r²SCAN + transition-state theory with r²SCAN vibrations gives the Al adatom on Al/Pt-terminated fluorite PtAl2(110) (ideal cut) (remark: this method missed its lab check on pure metals' adatoms; this ideal face wouldn't be stable in equilibrium) a log10 of the defect's own diffusion coefficient in cm²/s at 300 °C (across [-110]) of -15.4.

r²SCAN + transition-state theory with r²SCAN vibrations gives the Si vacancy on Si-terminated fluorite NiSi2(311) (ideal cut, lowest-energy termination) (remark: this method missed its lab check on pure metals' adatoms; a lower form of the defect may exist; this ideal face wouldn't be stable in equilibrium) a log10 of the defect's own diffusion coefficient in cm²/s at 300 °C (across [0-11]) of -12.1.

PBEsol + transition-state theory with r²SCAN vibrations gives a Si vacancy in ZrSi (space group Cmcm) (remark: the same calculation in r2SCAN missed its lab check on diffusion in compounds) a log10 of the defect's own diffusion coefficient in cm²/s at 300 °C (along a) of -34.7.

PBEsol + transition-state theory with r²SCAN vibrations predicts that the Ni vacancy on Ni-terminated δ-Ni2Si(100) (ideal cut, lowest-energy termination) (remark: the same calculation in r2SCAN missed its lab check on pure metals' adatoms) has a log10 of the defect's own diffusion coefficient in cm²/s at 300 °C (along [010]) of -11.4.

PBEsol + transition-state theory with r²SCAN vibrations predicts that a native Pt interstitial in Pt2Al3 (space group P-3m1) (remark: the same calculation in r2SCAN missed its lab check on diffusion in compounds; a lower path may exist) has a log10 of the defect's own diffusion coefficient in cm²/s at 300 °C (along c) of -27.6.

PBEsol + transition-state theory with r²SCAN vibrations predicts that the W adatom on the bcc W(110) surface (ideal cut) (remark: the same calculation in r2SCAN missed its lab check) has a log10 of the defect's own diffusion coefficient in cm²/s at 300 °C (along [001]) of -11.4, a log10 of the surface mass-transport diffusivity δD in cm³/s at 100 °C (along [001]) of -42.0, a log10 of the surface mass-transport diffusivity δD in cm³/s at 300 °C (along [001]) of -30.9 and a log10 of the surface mass-transport diffusivity δD in cm³/s at 400 °C (along [001]) of -27.8.

r²SCAN + transition-state theory with r²SCAN vibrations predicts that Si_Rh-V_Rh pair in RhSi (space group P213) (remark: this method missed its lab check on diffusion in compounds; a lower path may exist) has a log10 of the defect's own diffusion coefficient in cm²/s at 300 °C of -24.9.

PBEsol + transition-state theory with r²SCAN vibrations gives Al_Cu-V_Cu pair in Cu2Al3 (space group P-3m1) (remark: the same calculation in r2SCAN missed its lab check on diffusion in compounds; a lower path may exist) a log10 of the defect's own diffusion coefficient in cm²/s at 300 °C (along c) of -14.1.